Simulation summary

Compound & Symmetry & System & Functional & Remark & Result \\
\hline
reactant complex of the gas-phase protolysis Pt(acac)2 + N2H4 → Pt(NH2NH)(acac) + Hacac & - & singlet; Hacac: acetylacetone (enol), acac: acetylacetonate & ωB97X-D3(BJ) & - & S_rel (298 K, 1 bar, separated reactants as zero) -128.6 J/(mol K); sum of Hirshfeld charges on the atoms of the first reactant 0.08 e \\
isolated Al⁰–Re⁰ atom pair & - & classical trajectories on the repulsive branch of the lowest potential curve found, Re impinging on stationary Al, laboratory impact energy & scalar-relativistic r²SCAN & not checked against measurements & nuclear stopping cross-section εn at an incident energy of 790 eV 679 eV Å²; nuclear stopping cross-section εn at an incident energy of 2370 eV 1240 eV Å²; nuclear stopping cross-section εn at an incident energy of 7901 eV 2120 eV Å²; nuclear stopping cross-section εn at an incident energy of 23704 eV 3230 eV Å² \\
Rh(acac)(cod) adsorbed on Rh(111) precovered with 10.2 H per nm² & - & 1.57 nm² cell, acac: acetylacetonate, cod: 1,5-cyclooctadiene & rev-vdW-DF2 & this method missed its lab check on clean surfaces & chemisorption or physisorption energy (negative if bound) -2.34 eV; change in adsorbate binding energy from the clean surface (positive = weakened, negative = strengthened) 0.35 eV \\
low-cristobalite SiO2(101) carrying 4.9 Si-H moieties per nm² & - & reaction Si-H* + MoOCl4 → Si-(MoOCl4·H)*, 1.63 nm² slab cell, gas phase at 10 Pa & transition-state theory on optB88-vdW//r²SCAN+rVV10 & r2SCAN+rVV10 missed its lab check on sticking probabilities; the product can fall back, so it assumes a further step that takes 1 s; with estimated vibrations & log10 of the site-normalized net reaction rate in s⁻¹ at 150 °C, with competing channels neglected -10.0; log10 of the site-normalized net reaction rate in s⁻¹ at 250 °C, with competing channels neglected -9.1; log10 of the site-normalized net reaction rate in s⁻¹ at 350 °C, with competing channels neglected -9.8; log10 of the site-normalized net reaction rate in s⁻¹ at 450 °C, with competing channels neglected -10.4 \\
a-SiO2/a-InGaZnO4 stack (model 2) & - & O atom (bonded to 2 Si at 1.63 to 1.64 Å with an angle of 116°; 2.7 Å into the amorphous SiO2 from the interface) in a stack & r²SCAN ΔSCF on HSE06 geometries & atoms' shifts narrowly missed their lab check; one small model of the interface; includes this model's interface dipole & O 1s binding energy shift relative to the average inside the amorphous InGaZnO4 1.57 eV \\
the reaction Mo(acac)2* + O* → Mo(acac)* + CH3C(O)2CHC(CH3)O* on Mo(110) & - & acac: acetylacetonate & RPBE//rev-vdW-DF2 & the saddle has no imaginary mode on a rigid slab; the saddle is only one stage's, and another may be higher; DFT didn't follow the whole path & activation energy relative to the separately adsorbed reactants 2.73 eV \\
BN & F-43m & interstitial F, charge -1, no free-carrier scattering, 1e20 defects/cm³ & r²SCAN + T-matrix and Boltzmann transport & this method missed its lab check on dopants that give free carriers; the defect's scattering is probably a little low & suppression of the phonon thermal conductivity at 300 K 58 %; added lattice thermal resistivity Δ(1/κL) at 300 K 1.7 m K/kW \\
free-standing wurtzite (P6_3mc) AlN(11-20) slab with 10 cation layers & - & surface loading of 1 NH3 for every 27 Å² of each face & r²SCAN+rVV10 & not checked against measurements; sensitive to the arrangement of H; the k-mesh can miss a band edge & ionisation potential averaged over the two faces 5.40 eV; mean electron affinity of the two faces 2.05 eV; theoretical bandgap energy (counting any surface states) 3.4 eV \\
C2H5* ⟶ CH3CH* + H* at the Ni-terminated (100) facet of δ-phase Ni2Si (lattice constants b < a < c) & - & - & r²SCAN+rVV10//rev-vdW-DF2 & the same calculation in rev-vdW-DF2 missed its lab check & transition-state energy relative to the adsorbed reactant 0.72 eV \\
reaction H2* → 2 H* on Al-terminated θ-CuAl2(001) precovered with 9.6 Cl per nm² & - & periodic surface cell of 1.46 square nanometres & harmonic transition-state theory on optB88-vdW//rev-vdW-DF2 & the same calculation in rev-vdW-DF2 missed its lab check on clean surfaces' barriers; the layer has a lower arrangement that the search missed; the saddle has no imaginary mode on a rigid slab; the surface itself rearranges; may include a further rebuilding of the surface; DFT didn't follow the whole path & log10 of the probability of reaction per impinging gas molecule at 300 °C, provided the layer does not block it -10.4 \\
amorphous In-Ga-Zn oxide (In:Ga:Zn = 5:1:3) & - & O atom (bonded to 2 In and 2 Zn; 2.58 Å from the defect) at interstitial H (charge -1; as H on metal; nearest metals Zn at 1.6 Å, Zn at 1.7 Å, Zn at 2.9 Å, In at 2.9 Å and Ga at 3.0 Å) & r2SCAN & such values missed their lab check; a learned potential made the glass; usually not the lowest form at this charge & ¹⁷O NMR quadrupolar coupling parameter C_Q -1.82 MHz; electric field gradient asymmetry parameter 0.58 \\
amorphous InGaZnO4 (a-InGaZnO4) & - & Ga atom (bonded to 4 O; 3.84 Å from the defect) at interstitial H (charge -1; as H on metal; nearest metals Zn at 1.7 Å, In at 1.9 Å, Zn at 2.7 Å, In at 2.9 Å and Ga at 3.3 Å) & LAK on r²SCAN geometries & such values missed their lab check; a learned potential made the glass; usually not the lowest form at this charge; includes a lasting rearrangement of the glass & NQCC C_Q for Ga-71 12.5 MHz \\
freestanding Hf0.5Zr0.5O2 membrane with (001) faces and 4 cation layers, derived from the polar oIII polymorph (Pca2_1) & - & polarization along the c axis, alternating Hf/Zr layers, per 26 Å² surface cell: 2 adsorbed H2O per side, 1 H⁺ moved from the positive to the negative side & one-shot HSE06 on r²SCAN+rVV10 orbitals and geometries & not checked against measurements & surface energy per unit area (mean of both faces, relative to the crystal and free H2O at 0 K) -0.1 J/m2; total energy referenced to the bulk monoclinic (P21/c) crystal and isolated H2O molecules at T = 0 K 23.7 meV per cation; energy of the parent bulk crystal relative to the bulk monoclinic (P21/c) phase 66.7 meV per cation \\
amorphous Al2O3 surface with an OH density of 7.2 nm⁻² & - & reaction tBuCOOH → O2CtBu* + H* (by O-H scission; tBuCOOH = pivalic acid), 1.11 nm² periodic slab model & HSE06-D3(BJ)//r²SCAN+rVV10 & r2SCAN+rVV10 missed its lab check on barriers; one patch of a glass that a learned potential made; the slab has a lower form & ETS − E(separated reactants) -1.16 eV \\
amorphous In-Ga-Zn oxide (In:Ga:Zn = 1:3:2) & - & O atom (bonded to 1 In, 1 Ga and 1 Zn at 1.83 to 2.06 Å), defect-free, quenched sample 3 & HSE06 on r²SCAN geometries & such values missed their lab check; a learned potential made the glass & ¹⁷O NMR quadrupolar coupling parameter C_Q 4.93 MHz \\
nitrogen incorporated in place of oxygen in an amorphous Ga-Zn-O network (Ga-to-Zn ratio of 1 to 2) & - & EF = EC, relative to ½N2 and ½O2, O site with Zn neighbors at 1.90, 1.92, 1.95 and 2.04 Å in the pristine host & HISS & a learned potential made the glass; not checked against measurements, and a related check on crystals missed; a single hole may be bound too weakly; one site in one model & formation energy at charge 0 4.94 eV \\
YCu2Si2 & I4/mmm & r2SCAN structure & r²SCAN with spin–orbit coupling & - & ⟨vF⟩ 8.33 ×10⁵ m/s \\
amorphous Si3N4 with 4.3 NH2 and 4.3 NH per nm² & - & reaction [CH3O3S]* + MoCl5 → Cl* + [CH3O3S]MoCl4 at a full inhibitor layer of methanesulfonic acid (bound by MeSO3H + NH2* → CH3SO3* + NH3; 3.4 per nm²), 1.16 nm² cell & r²SCAN+rVV10 & not checked against measurements; its edge-sharing tetrahedra may be unusually reactive; one patch of a glass that a learned potential made; the slab has a lower form & ETS − E(separated reactants) 1.43 eV; activation barrier relative to the adsorbed state 2.25 eV; reaction energy to the adsorbed products, relative to the separated reactants -0.36 eV; overall energy change of reaction from isolated reactants to isolated products 0.57 eV \\
exchange reaction Ga(CH3)3(g) + Zn(C2H5)2(g) → Ga(C2H5)(CH3)2(g) + Zn(C2H5)(CH3)(g) & - & - & r²SCAN-D4 on a saddle from the learned potential OrbMol-v2 & not checked against measurements; DFT didn't confirm this saddle & electronic energy of the singlet transition state relative to the separated reactants -31.9 kJ/mol \\
substitutional Cl on Si sites at the (113) twin boundary of C54-TiSi2 & - & area per solute 0.72 nm², axis convention a < b < c & r2SCAN & not checked against measurements & min E_seg vs. substitutional solute in bulk TiSi2 (E_seg < 0: segregation favored) -0.94 eV \\
an O vacancy near the interface of monoclinic ZrO2(001) on amorphous SiO2 & - & 1.5 Å into the monoclinic ZrO2 from interface 1, at a site bonded to 3 Zr & HISS & one site in one model; the same calculation in HSE06 missed its lab check & E(+1/0) − Ev, m-ZrO2 4.63 eV; E(0/-1) − Ev, m-ZrO2 5.51 eV \\
one Ti atom on free-standing pristine monolayer h-BN, at 2% biaxial tension & - & where it lands, in a periodic sheet of 72 atoms & HSE06+rVV10 on r²SCAN+rVV10 geometries & - & HOMO level, with the atom-side vacuum level as zero -3.51 eV; absolute LUMO level on the vacuum scale, atom side -1.77 eV \\
gas-phase ion-pair formation e⁻ + GeHMe3 → GeHMe2⁺ + CH3⁻ + e⁻ & - & - & PBE0-D3(BJ)//ωB97X-D3(BJ) & not checked against measurements & 0 K thermochemical threshold energy 10.12 eV \\
Co(CO)(NO)* fragmentation step giving Co(NO)* + CO* on a CoSi2(110) slab with an Co/Si mixed termination & - & - & harmonic transition-state theory on rev-vdW-DF2 & this method missed its lab check on barriers; the surface itself rearranges; the saddle is mainly another motion than the bond's breaking & lg(k_fwd/s⁻¹) at 200 °C 11.1; lg(k_fwd/s⁻¹) at 300 °C 11.3; lg(k_fwd/s⁻¹) at 400 °C 11.4; common logarithm of the rate constant of the back reaction in s⁻¹ per site, at 300 °C and unit coverages 5.7 \\
titanium mononitride (TiN) & Fm-3m & solute Co atoms, element-rich limits at μi = μi(pure element) or where a vacancy formation energy reaches zero, other compounds neglected & r2SCAN & not checked against measurements & Q_int (equilibrium, Ti-rich, from the most stable site) 4.44 eV; Q_int (equilibrium, N-rich, from the most stable site) 6.66 eV \\
a-In–Ga–Zn–O with cation ratio In:Ga:Zn = 2:1:3 & - & Zn atom (bonded to 5 O; to 4 O without the defect; 3.82 Å from the defect) at an O vacancy (charge 0; the missing O was bonded to 1 In, 1 Ga and 2 Zn; nearest metals Zn at 1.7 Å, In at 1.7 Å, Ga at 2.0 Å, Zn at 2.4 Å and Zn at 3.5 Å) & LAK on r²SCAN geometries & such values missed their lab check; a learned potential made the glass; it may ionize in a larger cell; includes a lasting rearrangement of the glass & ⁶⁷Zn quadrupolar coupling constant C_Q -22.3 MHz \\
reaction cyclo[CH2CH2CH2CHCH]* → cyclo[CH2CH2CHCHCH]* + H* on Si-terminated hexagonal MoSi2(10-11) & - & - & harmonic transition-state theory on optB88-vdW//rev-vdW-DF2 & the same calculation in rev-vdW-DF2 missed its lab check on barriers; a much lower path may exist & lg(k_fwd/s⁻¹) at 200 °C -1.5; lg(k_fwd/s⁻¹) at 300 °C 1.1; lg(k_fwd/s⁻¹) at 400 °C 3.0; common logarithm of the rate constant of the back reaction in s⁻¹ per site, at 300 °C and unit coverages 5.4; common logarithm of the reaction probability per molecule striking the surface from the gas at 300 °C -4.8 \\
O-deficient orthorhombic Pca2_1 HfO2 with uncompensated vacancies on 1.56% of the O sites & - & (111) film at +2% biaxial strain, Hf32O63 cell, uniform polarization reversal through the tetragonal structure & LDA & the same calculation in r2SCAN+rVV10 missed its lab check; real films switch at far lower fields & intrinsic coercive field for forward switching, from the steepest slope of the energy path 15.9 MV/cm; intrinsic Ec from the steepest slope of the path (backward) 16.0 MV/cm \\
Si on In's site with added H near the interface of amorphous HfO2 on amorphous In3GaZn2O8 & - & 3.3 Å into the amorphous In3GaZn2O8 from interface 1 & HSE06 & one site in one model & total spin magnetisation in charge state +2 0.00 μB \\
N(CH3)2 loss from surface-bound Al(N(CH3)2), with both fragments remaining adsorbed, on Al/Rh-terminated RhAl(110) & - & - & harmonic transition-state theory on optB88-vdW//rev-vdW-DF2 & the same calculation in rev-vdW-DF2 missed its lab check on barriers & lg(k_fwd/s⁻¹) at 200 °C -0.7; lg(k_fwd/s⁻¹) at 300 °C 1.4; lg(k_fwd/s⁻¹) at 400 °C 2.9; common logarithm of the rate constant of the back reaction in s⁻¹ per site, at 300 °C and unit coverages 10.0 \\
an isolated pair of neutral Zr and Mo atoms & - & lowest electronic state found, relative to the separate atoms & scalar-relativistic r²SCAN & not checked against measurements; r2SCAN's free Zr atom has a configuration that isn't the lowest in CCSD(T) & interaction energy ΔE_int at 1.6 Å 4.794 eV; interaction energy ΔE_int at 1.8 Å -0.962 eV; interaction energy ΔE_int at 2 Å -2.369 eV \\
an isolated pair of neutral Mg and S atoms & - & lowest electronic state found, the interaction energy over the bare nuclei's repulsion & scalar-relativistic r²SCAN & not checked against measurements & screening function at an interatomic distance of 1.5 Å 0.00299; screening function at an interatomic distance of 1.6 Å 0.00141; screening function at an interatomic distance of 1.8 Å -0.000641; screening function at an interatomic distance of 2 Å -0.00160 \\